## 2H-MoSe2 [P63/mmc], interstitial O, in the growth that favours it most, with chemical potentials relative to the elements of -2.11 eV for O
r²SCAN+rVV10 with HSE06 band edges results
remark: a lower state may be missing; not checked against measurements
formation energy with Fermi level at valence band top (charge +2): 3.04 eV
formation energy with Fermi level at valence band top (charge 0): 2.17 eV
formation energy with Fermi level at valence band top (charge -1): 3.49 eV
formation energy with Fermi level in mid gap: 2.17 eV

## β-Si3N4(0001) surface with OH and NH densities of 6.0 and 6.0 nm⁻², respectively, reaction O-[C3H9Si]* + Hf(NMe2)4 → O-Hf(NMe2)3* + [C3H9Si]NMe2 (Hf(NMe2)4 = tetrakis(dimethylamido)hafnium) at a full inhibitor layer of (dimethylamino)trimethylsilane (bound by SiMe3(NMe2) + H* → SiC3H9* + C2H7N; 2.0 per nm²), less one molecule per cell,, lateral cell area 1.50 nm², under 10 Pa of gas
transition-state theory on rev-vdW-DF2//r²SCAN+rVV10 results
remark: not checked against measurements; an unconfirmed saddle; the separated products may be too high; the slab has a lower form; with estimated vibrations
log10 of the net rate per site in s⁻¹, ignoring competing reactions (150 °C): -19.9
log10 of the net rate per site in s⁻¹, ignoring competing reactions (250 °C): -16.7
log10 of the net rate per site in s⁻¹, ignoring competing reactions (350 °C): -14.5

## gaseous Co(SiCl3)(CO), name: carbonyl(trichlorosilyl)cobalt
B2GP-PLYP-D3(BJ)//ωB97X-D3(BJ) results
remark: not checked against measurements
vertical ionization energy: 9.18 eV

## tetragonal HfO2, tin substituting for hafnium, atoms exchanged with reservoirs of the pure elements
HSE results
remark: a hybrid suits this metal reservoir poorly; not checked against measurements
formation energy with Fermi level in mid gap: 6.27 eV
most stable charge with Fermi level in mid gap: 0.00 e
formation energy with Fermi level at valence band top (charge 0): 6.27 eV
formation energy with Fermi level at valence band top (charge -2): 15.09 eV